HZO (HfZrO4) in Pc, Al–N defect pair (Al_Hf–N_O), polar orthorhombic phase, Hf and Zr in alternate (001) planes, charge +3, spin 1/2, on the O site with 2 Hf and 1 Zr at a mean 2.11 Å, about C1 symmetry, nucleus: Zr with 7 O at 2.09 to 2.28 Å, 3.19 Å from the atom with the most spin
functional: PBEsol on HSE06 geometries
remark: the isotropic part lacks core polarization
b(⁹¹Zr) (axial hf coupling, A∥ = a + 2b): -1.88 MHz

monoclinic zirconium oxide, Sr–vacancy defect pair (Sr_Zr–Va_O), charge +1, spin 1/2, on the O site with 3 Zr at a mean 2.09 Å, about C1 symmetry, nucleus: Zr with 7 O at 2.02 to 2.38 Å, 2.34 Å from the atom with the most spin
functional: DD-PBE0 on HSE06 geometries
remark: this charge is never the stable one; the isotropic part lacks core polarization
b(⁹¹Zr) (axial hf coupling, A∥ = a + 2b): -0.96 MHz

alpha-quartz silicon dioxide in P3_221, Hf–Zr defect pair (Hf_Si–Zr_Si), charge +1, spin 1/2, about C1 symmetry, nucleus: Zr with 6 O at 1.90 to 2.82 Å, part of the defect, 2.19 Å from the atom with the most spin
functional: DD-PBE0 on HSE06 geometries
remark: the isotropic part lacks core polarization
b(⁹¹Zr) (axial hf coupling, A∥ = a + 2b): -0.25 MHz

m-hafnium dioxide, C–Zr defect pair (C_O–Zr_Hf), charge +3, spin 1/2, on the O site with 3 Hf at a mean 2.08 Å, about C1 symmetry, nucleus: Zr with 6 O at 2.01 to 2.22 Å and 1 C at 2.63 Å, part of the defect, 2.63 Å from the atom with the most spin
functional: r²SCAN on HSE06 geometries
remark: the isotropic part lacks core polarization; in a test radical the isotropic part was over 25% off the all-electron value
b(⁹¹Zr) (axial hf coupling, A∥ = a + 2b): -0.80 MHz

zircon (ZrSiO4), F–La defect pair (F_O–La_Zr), charge -1, spin 1/2, about Cs symmetry, nucleus: Zr with 7 O at 2.14 to 2.35 Å and 1 F at 2.38 Å, with the most spin
functional: DD-PBE0 on HSE06 geometries
remark: hardly checked against measurements for such a metal; this charge is never the stable one; the orbital term is left out, and may be large; the isotropic part lacks core polarization
b(⁹¹Zr) (axial hf coupling, A∥ = a + 2b): 27.4 MHz